Computed values

With r2SCAN+rVV10, we obtain for one Ga atom on free-standing monolayer 1H-WS2 with one S vacancy in the upper face (where it lands from above) a shortest Ga-S distance of 3.15 Å.

Calculations on a C atom (in C7H9MgO3; bonded to 2 H and 2 C) of the adsorbed product of the step O-Mg(EtCp)* + O3 → O-Mg(EtCpO3)* (earlier: Mg(EtCp)2 binds at O-H and loses EtCp as EtCpH) on (101) face of alpha-cristobalite SiO<sub>2</sub> carrying 4.9 hydroxyls per square nanometre as single silanols (adsorbed at an areal density of 0.61/nm²) with r2SCAN ΔSCF on r2SCAN+rVV10 geometries (remark: its lab check passed, but had no case like this; the product may have lower forms) yield a core-level C 1s binding energy (from the vacuum level of the adsorbate-free surface, calibrated to one measured line) of 289.75 eV.

Calculations on the recoil ejection of HfBr from the surface of reconstructed bare m-HfO<sub>2</sub> (001), with O swapped for 2 Br at 0.9 nm⁻² (HfBr kicked as a unit along the outward surface normal, shared ligands included, bound by 5 Hf-O and 2 Br-Hf bonds, Hf 1.92 Å below the topmost atom, 1.06 nm² supercell, T = 0 K) with r2SCAN+rVV10 on r2SCAN geometries (remark: not checked against measurements) yield a frozen-atom removal energy (to take neutral HfBr far away with every atom frozen) of 22.06 eV.

With RPBE//rev-vdW-DF2, we obtain for the reaction Mo(PF3)3* → Mo(PF3)2* + PF3* on Mo/Si-terminated tetragonal MoSi2(110) (remark: this method puts whole depositions too far uphill; a ligand is bound by another atom than usual) a reaction energy (each species adsorbed separately) of -0.04 eV.

With r2SCAN+rVV10, we obtain for a Br atom (in Br3Sn; bonded to Sn) of the adsorbed product of the step O-H* + SnBr4 → O-SnBr3* + HBr on hydroxylated wz-ZnO(0001) (5.6 μ-OH nm⁻²) (adsorbed at an areal density of 0.92/nm²) (remark: the slab has an unscreened polarization field; the product may have lower forms) a bond length Br-Sn of 2.46 Å and a height above the adsorbate-free surface's top heavy atom of 3.9 Å.

With RPA@PBEsol//r2SCAN+rVV10, we obtain for the reaction O(surface) + 2 HF(g) → 2 F(surface) + H2O(g) on initially bare anatase TiO2(001), after replacing 7.0 O per nm² by 2 F each (1.28 nm² cell) (remark: not checked against measurements; the starting surface has a lower form) a mean reaction energy (from zero up to this coverage) of -1.51 eV.

With r2SCAN meta-GGA, we obtain for dissolved Nb in Pd2Si (P-62m) (rich limits set by the pure elements or spontaneous vacancies, ignoring other compounds) (remark: this method missed its lab check) an equilibrium activation energy of diffusion by Pd vacancies, from its most stable site (Pd-rich) of 4.19 eV and an equilibrium activation energy of diffusion by Pd vacancies, from its most stable site (Si-rich) of 2.22 eV.

Calculations on Os substituting for Zr in ZrSi<sub>2</sub> (Cmcm) (chemical potentials bounded by the elemental phases or spontaneous vacancy formation, competing compounds not considered) with r2SCAN meta-GGA (remark: not checked against measurements) yield a solution energy (Zr-rich, Os from bulk Os) of 2.94 eV and a solution energy (Si-rich, Os from bulk Os) of 1.36 eV.

Calculations on Hf on C's site in C (Fd-3m) (charge -1, spin 1/2, about D2d symmetry) with PBEsol on HSE06 geometries yield a net spin on all the C atoms of 0.71 electrons and a net spin on all the Hf atoms of 0.29 electrons.

Calculations on diffusion of interstitial Br in PtAl<sub>2</sub> (Fm-3m) (resting state: Br_Pt + kicked-out Pt) with PBEsol + harmonic transition-state theory on rescaled r2SCAN geometries and vibrations (remark: not checked against measurements; the lowest interstitial has a host atom off its site, which may take a high barrier to reach; in the undisturbed crystal it would dissolve less, bind to vacancies much more strongly and perhaps move faster; one saddle of the network is mostly a move of host atoms, with an assumed prefactor; reaching this path from the most stable site may cost more) yield a log10 of the diffusivity in m²/s (100 °C) of -40.7, a log10 of the diffusivity in m²/s (400 °C) of -25.5, a log10 of the diffusivity in m²/s (800 °C) of -18.5, an activation energy of diffusion (Arrhenius slope at 400 °C) of 2.52 eV and a log10 of the diffusion prefactor D0 in m²/s (400 °C) of -6.6.

With r2SCAN meta-GGA, we obtain for an O atom (bonded to 3 In and 1 Ga; 3.86 Å from the defect) at an O vacancy (charge +2; the missing O was bonded to 2 In and 1 Ga; nearest metals Ga at 2.1 Å, In at 2.5 Å, In at 2.7 Å, In at 3.1 Å and In at 3.2 Å) in In-Ga-O in the amorphous phase (In:Ga at. ratio 3:1) (remark: not checked against measurements; a learned potential made the glass; without the cell's charged background, about 0.2 eV higher per unit of positive charge; with the core hole its sign may differ) an initial-state O 1s binding-energy shift (relative to its element's mean in the defect-free film) of 0.63 eV and an initial-state O 1s binding-energy shift (relative to the same atom without the defect) of 0.17 eV.

With transition-state theory on HSE06-D3(BJ)//r2SCAN+rVV10, we obtain for the reaction S-H* + Si2Cl6 → S-Si(SiCl3)Cl2* + HCl (first ligand exchange; SiCl3 = trichlorosilyl) on SH/H-terminated Ge(100)-(2×1), one of each per dimer, with all SH groups on the same side of the dimer row (in-plane supercell area 1.28 nm²) (remark: r2SCAN+rVV10 missed its lab check on barriers) a log10 of the rate constant of crossing the barrier in s⁻¹ (from the adsorbed state, 300 °C) of 4.3 and a log10 of the rate constant of crossing the barrier in s⁻¹ (from the adsorbed state, 400 °C) of 5.4.

Calculations on the recoil ejection of O from the surface of clean IrO<sub>2</sub>(110) surface (single recoil event of 5.914 eV, outermost O knocked outward at 0° to the surface normal, 2 O-Ir bonds to the substrate, 1.20 nm² supercell at 0 K) with r2SCAN molecular dynamics yield a rise of the O (at 6.71 fs) of 0.53 Å, a rise of the O (at 15.31 fs) of 1.06 Å, a rise of the O (at 27.45 fs) of 1.58 Å, a rise of the O (at 41.66 fs) of 2.00 Å and a rise of the O (at 65.66 fs) of 2.54 Å.

Calculations on an ordered monolayer of the alcohol C8H18O (R-OH → RO* + H*, R = octyl, H* on a surface anion) on (001) face of bare monoclinic ZrO<sub>2</sub> (packing density 3.73 molecules/nm², 1 per supercell) with optB88-vdW on rev-vdW-DF2 geometries (remark: not checked against measurements; the surface may rebuild to a lower form) yield a reaction energy per molecule (from the uncoated surface and the gas, negative if favourable) of -2.84 eV.

With ωB97M-V/SMD//B3LYP-D4, we obtain for Ge-Si bond breaking by H2O in the water-solvated Ge(OH)F<sub>2</sub>-SiH<sub>3</sub> cluster model of SiGe (microsolvated by 3 additional waters, in pure water, associative channel) (remark: this method missed its lab check) a Gibbs energy of the reactant complex relative to the separated reactants (25 °C) of 12.1 kJ/mol, a Gibbs energy of the first transition state relative to the separated reactants (Ge-O forms and H transfer, 25 °C) of 48.6 kJ/mol, a Gibbs energy of the intermediate relative to the separated reactants (adduct, 25 °C) of 25.0 kJ/mol, a Gibbs energy of the second transition state relative to the separated reactants (Ge-Si breaks and H transfer, 25 °C) of 194.6 kJ/mol and a Gibbs energy of the product complex relative to the separated reactants (25 °C) of 5.6 kJ/mol.

Calculations on a complex of Hf substituting for Al and the Al vacancy in α-Al<sub>2</sub>O<sub>3</sub> (R-3c) (charge +1, spin 3/2, about C1 symmetry, nucleus: O with 3 Al at 1.84 to 2.00 Å, 3.06 Å from the atom with the most spin) with r2SCAN on HSE06 geometries (remark: the ground state is unsure; in a test radical the isotropic part was over 25% off the all-electron value) yield an isotropic ¹⁷O hyperfine coupling a of -28.7 MHz and an axial ¹⁷O hyperfine coupling b (A∥ = a + 2b) of -35.1 MHz.